Calculations on RbAuS3 in C2/c with r²SCAN+rVV10 yield a ρ of 4.69 g/cm³ and a cohesive energy Ec of 3.30 eV atom⁻¹.